First-principles data

compound; case; method; remark; quadrupole coupling C_Q of ²H [MHz]; field-gradient asymmetry η
amorphous indium gallium zinc oxide with an atomic ratio of In:Ga:Zn = 2:1:3; "H atom (of a hydroxyl; nearest O at 1.010 and 1.49 Å; its O has Zn at 2.00 Å (which has 4 O), In at 2.16 Å (6 O), In at 2.29 Å (5 O)) at interstitial H (charge -1; as a hydroxyl; nearest metals Zn at 2.5 Å, Zn at 2.6 Å, Zn at 2.6 Å, Ga at 2.7 Å and In at 2.7 Å)"; r2SCAN; "such values missed their lab check, which had only other elements; a learned potential made the glass; it may ionize in a larger cell; metals trap two of the electrons, and in HSE06 such forms are almost never as stable as charge +1"; 0.170; 0.01
non-crystalline Ga-Zn oxide of metal composition Ga:Zn = 1:1; "H atom (neighbours Ga at 1.61 Å (which has 4 O), Ga at 2.03 Å (3 O); nearest O at 2.47 and 2.53 Å; H at 2.19 Å) at an O vacancy holding two H (charge 0; as two H on metals; the missing O was bonded to 2 Ga and 1 Zn; nearest metals Ga at 1.8 Å, Ga at 1.9 Å, Zn at 2.4 Å, Zn at 2.6 Å and Ga at 3.4 Å)"; r2SCAN; "such values missed their lab check, which had only other elements; a learned potential made the glass; includes a lasting rearrangement of the glass"; 0.080; 0.15
amorphous In-Ga-Zn oxide (In:Ga:Zn = 3:1:2); "H atom (neighbours Zn at 1.63 Å (which has 3 O), Zn at 1.89 Å (4 O), In at 2.13 Å (5 O); nearest O at 2.37 and 2.84 Å) at an O vacancy holding one H (charge -1; as H on metal; the missing O was bonded to 1 In and 2 Zn; nearest metals Zn at 1.8 Å, Zn at 2.0 Å, In at 2.1 Å, In at 3.3 Å and Ga at 3.4 Å)"; LAK on r²SCAN geometries; "such values missed their lab check, which had only other elements; a learned potential made the glass; it may ionize in a larger cell; metals trap two of the electrons, and in HSE06 such forms are almost never as stable as charge +1"; 0.050; 0.76
non-crystalline In-Ga oxide of metal composition In:Ga = 1:2; "H atom (neighbours Ga at 1.58 Å (which has 3 O), In at 2.36 Å (5 O); nearest O at 2.75 and 2.77 Å) at an O vacancy holding one H (charge -1; as H on metal; the missing O was bonded to 2 In and 1 Ga; nearest metals Ga at 1.6 Å, In at 2.4 Å, In at 2.5 Å, Ga at 3.2 Å and Ga at 3.4 Å)"; r2SCAN; "such values missed their lab check, which had only other elements; a learned potential made the glass; metals trap two of the electrons, and in HSE06 such forms are almost never as stable as charge +1; includes a lasting rearrangement of the glass"; 0.078; 0.12
non-crystalline Ga-Zn oxide of metal composition Ga:Zn = 2:1; "H atom (neighbours Zn at 1.63 Å (which has 3 O), Zn at 1.67 Å (3 O); nearest O at 2.41 and 2.61 Å) at interstitial H (charge -1; as H on metal; nearest metals Zn at 1.6 Å, Zn at 1.7 Å, Zn at 2.8 Å, Ga at 3.0 Å and Zn at 3.1 Å)"; LAK on r²SCAN geometries; "such values missed their lab check, which had only other elements; a learned potential made the glass; usually not the lowest form at this charge"; 0.079; 0.28
amorphous In-Zn oxide (In:Zn = 1:2); "H atom (of a hydroxyl; nearest O at 0.969 and 2.44 Å; its O has Zn at 2.05 Å (which has 4 O), Zn at 2.10 Å (5 O), In at 2.30 Å (6 O)) at interstitial H (charge +1; as a hydroxyl; nearest metals Zn at 2.4 Å, Zn at 2.5 Å, Zn at 2.6 Å, Zn at 2.7 Å and In at 2.7 Å)"; LAK on r²SCAN geometries; "such values missed their lab check, which had only other elements; a learned potential made the glass"; 0.296; 0.02
amorphous indium gallium zinc oxide with an atomic ratio of In:Ga:Zn = 5:1:3; "H atom (neighbours In at 1.81 Å (which has 4 O), In at 1.90 Å (5 O); nearest O at 2.51 and 2.59 Å) at interstitial H (charge -1; as H on metal; nearest metals In at 1.8 Å, In at 1.9 Å, Zn at 2.7 Å, Zn at 3.4 Å and In at 3.4 Å)"; r2SCAN; "such values missed their lab check, which had only other elements; a learned potential made the glass; usually not the lowest form at this charge; includes a lasting rearrangement of the glass"; 0.071; 0.13
non-crystalline Ga-Zn oxide of metal composition Ga:Zn = 1:5; "H atom (of a hydroxyl; nearest O at 0.987 and 1.68 Å; its O has Ga at 1.84 Å (which has 4 O), Zn at 2.03 Å (4 O)) at interstitial H (charge +1; as a hydroxyl; nearest metals Zn at 2.3 Å, Zn at 2.4 Å, Zn at 2.4 Å, Ga at 2.6 Å and Zn at 3.1 Å)"; r2SCAN; "such values missed their lab check, which had only other elements; a learned potential made the glass; includes a lasting rearrangement of the glass"; 0.223; 0.09
amorphous indium gallium zinc oxide with an atomic ratio of In:Ga:Zn = 2:3:1; "H atom (of a hydroxyl; nearest O at 0.974 and 2.01 Å; its O has Ga at 1.91 Å (which has 5 O), In at 2.37 Å (6 O)) at interstitial H (charge +1; as a hydroxyl; nearest metals Ga at 2.3 Å, Ga at 2.6 Å, In at 2.6 Å, In at 3.0 Å and Ga at 3.0 Å)"; LAK on r²SCAN geometries; "such values missed their lab check, which had only other elements; a learned potential made the glass"; 0.266; 0.09
non-crystalline In-Zn oxide of metal composition In:Zn = 5:1; "H atom (neighbours In at 1.86 Å (which has 5 O), In at 2.03 Å (5 O); nearest O at 2.44 and 2.53 Å) at interstitial H (charge -1; as H on metal; nearest metals In at 1.9 Å, In at 2.0 Å, Zn at 2.7 Å, In at 2.9 Å and In at 3.5 Å)"; LAK on r²SCAN geometries; "such values missed their lab check, which had only other elements; a learned potential made the glass; usually not the lowest form at this charge; includes a lasting rearrangement of the glass"; 0.061; 0.13
non-crystalline In-Ga oxide of metal composition In:Ga = 2:1; "H atom (of a hydroxyl; nearest O at 0.967 and 2.36 Å; its O has Ga at 2.18 Å (which has 6 O), In at 2.22 Å (5 O), In at 2.45 Å (6 O)) at an O vacancy holding two H (charge +2; as one H on metal and a hydroxyl; the missing O was bonded to 2 In and 1 Ga; nearest metals Ga at 1.9 Å, In at 2.2 Å, In at 2.2 Å, In at 3.4 Å and In at 3.7 Å)"; HSE06 on r²SCAN geometries; "such values missed their lab check, which had only other elements; a learned potential made the glass"; 0.304; 0.01
amorphous indium gallium zinc oxide with an atomic ratio of In:Ga:Zn = 1:3:6; "H atom (neighbours Zn at 1.71 Å (which has 3 O), Zn at 1.74 Å (3 O); nearest O at 2.61 and 2.93 Å) at an O vacancy holding two H (charge 0; as two H on metals; the missing O was bonded to 4 Zn; nearest metals Zn at 1.8 Å, Zn at 2.1 Å, Zn at 2.4 Å, Zn at 2.8 Å and Ga at 3.4 Å)"; LAK on r²SCAN geometries; "such values missed their lab check, which had only other elements; a learned potential made the glass"; -0.036; 0.63